First-principles data

Task: estimate the rev-vdW-DF2 result for InGa2BSb4 (space group R3m).
Answer: calculated bandgap 0.00 eV